Computed values

Q: What does r²SCAN give for interstitial O in Zr4CuN2 (Cmcm)?
A: The O–host binding energy for a single guest atom is 4.35 eV, the relaxation volume of one O interstitial is 6.5 Å³ and the change in total cell magnetisation on addition of one oxygen atom is 0.00 μB.

Q: What does HSE give for Ba2Ca(BO3)2 (C2/m)?
A: The computed minimum vertical gap between the valence and conduction bands is 5.84 eV, the crystal density is 4.69 g cm⁻³ and the signed distance to the hull of all other phases (positive above) is -23 meV per atom.